Computed values

When the (100) surface of Hg<sub>2</sub>SnSiAs<sub>4</sub> in I-4 (12.0 Å slab) is calculated with DFT-HSE06, the computed minimum direct band gap is 1.139 eV. When Sr substituting for Ti in ε-Ti2N in P42/mnm (1 in 16) is calculated with DFT-r2SCAN, the average DOS within approximately ±0.4 eV of the Fermi level is 0.552 states/eV per atom. When ZrCl<sub>2</sub>I<sub>2</sub> in C2/c is calculated with rev-vdW-DF2, the heat of formation is -1.62 eV per atom. When Re<sub>Mn</sub> (site 2 of 3) in TaMn<sub>5</sub>Al<sub>4</sub> in P4/mmm (site fraction 1/20) is calculated with DFT-r2SCAN, the a-axis lattice constant is 3.072 Å, the lattice parameter c is 14.47 Å, the ⟨d<sub>NN</sub>⟩ (dopant site, 14-fold coordination) is 2.809 Å and the relative change in mean atomic volume is 1.178 %. We ran DFT-PBEsol on BaI<sub>4</sub> in P-1 and found that its mean atomic volume is 44.9 A^3/atom. When the (110) surface of Hf<sub>3</sub>TaFe<sub>4</sub> in P4/mmm (8.7 Å slab) is calculated with DFT-r2SCAN, the γ<sub>surf</sub> is 2.26 J m-2. When a neutral Sn interstitial in ZnSnSi2O7 in C2/c (44-atom cell) is calculated with CAM-B3LYP, the computed largest energy gap near the Fermi level is 5.548 eV and the computed energy separation between the highest filled and lowest empty states is 5.548 eV. When a neutral Au vacancy in Li7AuN2 in Cmmm (40-atom cell, from the pure elements) is calculated with r2SCAN+rVV10, the formation enthalpy is 0.76 eV. We ran DFT-HSE06 on CaIrP in P2<sub>1</sub>3 (remark: doubtful: it includes the strain energy of another functional's geometry) and found that its heat of formation is -1.10 eV per atom. We ran DFT-HSE06 on BaSr<sub>3</sub>O<sub>4</sub> in Amm2 and found that its volumetric mass density is 4.053 g/cm3, its nearest-neighbor distance averaged over all atoms is 2.427 Å, its a-axis lattice constant is 4.113 Å, its b lattice parameter is 9.514 Å, its lattice parameter c is 9.719 Å and its average distance d<sub>avg</sub> from Ba to the 4 nearest atoms is 2.539 Å. When the (001) surface of Ti<sub>6</sub>MoCo<sub>5</sub> in Immm (18.8 Å slab) is calculated with DFT-PBEsol, the γ<sub>surf</sub> is 2.18 J m-2. When the (110) surface of Ti<sub>4</sub>CuGa<sub>5</sub> in P4/m (13.1 Å slab) is calculated with DFT-r2SCAN, the nearest-neighbor distance averaged over all atoms is 2.628 Å, the slab thickness d between the centres of the outermost atoms is 11.97 Å and the minimum atomic pair distance r<sub>min</sub> is 2.435 Å. We ran BEEF-vdW on neutral V<sub>Sb</sub> in InGa<sub>3</sub>As<sub>3</sub>Sb in R3m (32-atom supercell, referenced to the pure elements) (remark: doubtful: it includes the strain energy of another functional's geometry) and found that its formation enthalpy is -0.09 eV. When a (11-20) surface slab of RbCrVCl<sub>6</sub> (approx. thickness 9 Å, F instead of the outermost Cl) is calculated with DFT-PBEsol, the total magnetic moment per atom is 0.67 Bohr magnetons per atom. When Bi substituting for Fe in Fe3Ge in Pm-3m (4.17% Bi) is calculated with HSEsol, the average DOS within approximately ±0.4 eV of the Fermi level is 0.290 states/eV per atom, the spin polarisation in the vicinity of the Fermi level is -16.38 %, the total spin magnetic moment of the cell is 66.33 μB and the maximum site-projected spin moment is 3.088 μB. When TaNi2AlGe2 in I4mm is calculated with BEEF-vdW (remark: doubtful: the cell and its end members may not have kept one structure), the alloy formation enthalpy from the P4/mmm parent compounds TaNi<sub>2</sub>Al<sub>3</sub> and TaNi<sub>2</sub>Ge<sub>3</sub> is -5.325 meV/atom. When Bi<sub>Pt</sub> (site 2 of 2) in HfPt<sub>3</sub>S<sub>8</sub> in C2/m (site fraction 1/9) is calculated with vdW-DF-cx (remark: doubtful: it includes the strain energy of another functional's geometry), the substitution energy E<sub>sub</sub> is 1.11 eV. When the (100) surface of ScBiS<sub>3</sub> in P2<sub>1</sub>/m (18.3 Å slab) is calculated with DFT-PBEsol, the computed minimum direct band gap is 0.860 eV. When S substituting for O (3-fold site) in M-type LuTaO4 in C2/c (1 in 16) is calculated with DFT-HSE06, the computed largest energy gap near the Fermi level is 4.419 eV and the computed energy separation between the highest filled and lowest empty states is 4.419 eV. We ran PET-OMAD-S (machine-learned potential) on Ca<sub>3</sub>IrAl<sub>3</sub>Si<sub>2</sub> in P-62m (remark: without LO-TO splitting) and found that its highest-frequency Γ mode without LO–TO splitting is 349 1/cm. When a neutral O interstitial in Al3BN2P2 in P3m1 (32-atom cell) is calculated with r2SCAN+rVV10, the average DOS within approximately ±0.4 eV of the Fermi level is 0.072 states/eV per atom. We ran DFT-PBEsol on Y4Al5Zn in Amm2 and found that its heat of formation is -0.46 eV per atom. We ran DFT-HSE06 on Te<sub>Cl</sub> (site 2 of 3) in Na<sub>4</sub>AgCl<sub>5</sub> in C2/m (site fraction 1/15) and found that its substitution energy E<sub>sub</sub> is 3.75 eV. When the (100) surface of Nb6VPt in I4/mmm (9.1 Å film) is calculated with DFT-HSE06 (remark: doubtful: it includes the strain energy of another functional's geometry), the γ<sub>surf</sub> is 2.40 J m-2. We ran vdW-DF-C09 on Zn<sub>4</sub>SSe<sub>2</sub>Te in Amm2 and found that its reciprocal of the direction-averaged inverse hole effective mass is 0.241 mₑ. Experiment gives CaF2 (Fm-3m) a shear modulus of 42.6 GPa (298 K, Hill average of single-crystal elastic constants, ultrasonic) and a Young's modulus of 111 GPa (polycrystal, conventional grain size). When CaF<sub>2</sub> in P4<sub>2</sub>/mnm is calculated with GAM, the Hill shear modulus is 23.98 GPa, the isotropic Young's modulus in the Voigt–Reuss–Hill (VRH) scheme is 64.09 GPa, the single-crystal elastic constant C11 is 74.36 GPa, the single-crystal elastic constant C12 is 62.38 GPa, the single-crystal elastic constant C13 is 47.96 GPa and the single-crystal elastic constant C33 is 131.0 GPa. When the (010) surface of Bi<sub>3</sub>InS<sub>6</sub> in P2<sub>1</sub>/m (8.0 Å slab) is calculated with SCAN+rVV10, the E<sub>vac</sub> − E<sub>CBM</sub> is 4.31 eV. When VPd<sub>2</sub>NiGe<sub>2</sub> in P2<sub>1</sub>/m is calculated with DFT-PBEsol, the Debye temperature from elastic constants is 323.8 K. When Se<sub>I</sub> (site 3 of 6) in MgI<sub>2</sub> in P3m1 (site fraction 1/24) is calculated with SCAN+rVV10, the total spin magnetic moment of the cell is 1.001 μB and the maximum site-projected spin moment is 0.456 μB. When Pd<sub>Rh</sub> (site 4 of 4) in Ru<sub>2</sub>Rh in P3m1 (25% Pd doping) is calculated with WC+SOC, the average DOS within approximately ±0.4 eV of the Fermi level is 0.991 states/eV per atom. When neutral Y<sub>i</sub> in Y<sub>4</sub>Ag in I4/m (simulation box of 25 atoms) is calculated with DFT-r2SCAN, the max. displacement of host atoms is 1.541 Å. We ran r2SCAN+SOC on Sb substituting for Nb in Ba3Nb2S7 in I4/mmm (1 in 4) and found that its average DOS within approximately ±0.4 eV of the Fermi level is 0.311 states/eV per atom.